Calculated properties

trigonal AuCo3Sn2 (space group No. 164) by r²SCAN => N(E) within ~0.2 eV of EF 0.469 states/eV per atom, degree of spin polarisation around EF -31.78 %, largest on-site spin moment 1.251 μ_B
tetragonal FeHf3Rh2 (space group No. 123) by r²SCAN => N(E) within ~0.4 eV of EF 0.651 states/eV per atom, degree of spin polarisation around EF 14.38 %, largest on-site spin moment 1.676 μ_B
orthorhombic Cu5Rh (space group No. 65) by HSE06 => N(E) within ~0.4 eV of EF 0.285 states/eV per atom
hexagonal MoNi5 (space group No. 189), (10-10) surface plane, 15.1 Å film by PET-OMat-S (machine-learned potential) => surface energy per unit area 2.44 J/m^2
monoclinic MoTa3 (space group No. 11), (100) surface plane, 10.6 Å film by PBEsol => surface energy per unit area 3.12 J/m^2
tetragonal Ag2Au9Sn (space group No. 123), Sn_Ag[0] defect, 24-atom cell by PBEsol => N(E) within ~0.4 eV of EF 0.338 states/eV per atom
TiTaGe (space group P-62m) by r²SCAN => formation energy -0.52 eV atom⁻¹
Cs2PtBi2 (space group Cmcm) by r²SCAN (remark: doubtful) => harmonic mean of the directional hole effective masses 1.141 m_0